crystal, method, formation enthalpy [eV atom⁻¹]
A15 GaV3, GGA-PBEsol, -0.19